Crystal	Space group	Method	Cell volume per atom [Å3/atom]
monoclinic Bi2Hf5S13 (bismuth hafnium sulfide)	C2/m, #12	r2SCAN+rVV10	24.1